Computed values

Q: What does r2SCAN+rVV10 give for a (10-11) slab of CaCuP in P63/mmc?
A: The surface energy is 1.45 J/m².

Q: What does VASP (PBEsol with hybrid band edges) give for (Ga, Sn)-codoped Si (N_Ga = 10^20.12 cm⁻³, N_Sn = 10^20 cm⁻³, T_growth = 1200 °C)?
A: The log10 of the holes per cm³ is 20.12, the log10 of the solubility per cm³ is 20.04 and the supersaturation is 0.0447 eV.

Task: estimate the Quantum ESPRESSO (PBE, equivalent core) result for the S-bridged dimer H2N–Si–S–Si(O)–OH (strain ε = −0.5%).
Answer: O 1s shift 0.45 eV, Si 2p shift of the left atom 1.12 eV and Si 2p shift of the right atom 2.01 eV

Q: What does our DFT code (PBEsol) give for Si: silicon with 1 As and 1 B added, and 3 Si removed, structure f88681?
A: The energy from the start is -0.31 eV.

Task: estimate the HSE (25% exact exchange, 33% in cubic BN) result for a crystal of BAs grown at anion share 0 and a temperature of 900 °C, with beryllium doping of 10^19 per cm³.
Answer: acceptor level 0.0488 eV

Task: estimate the r2SCAN+rVV10 result for a (001) slab of WOSe3 in P2/c (different surface termination).
Answer: surface energy 0.37 J/m²

Task: estimate the PBEsol result for Na2ZrF6 in Pmn21.
Answer: density 3.52 g/cm³

Q: What does VASP (PBEsol with hybrid band edges) give for 750 °C-grown Ge with 10^19.9/cm³ Ga doping?
A: The log10 of the holes per cm³ is 19.90, the log10 of the compensating charge per cm³ is 12.24, the log10 of the solubility per cm³ is 20.54 and the supersaturation is -0.389 eV.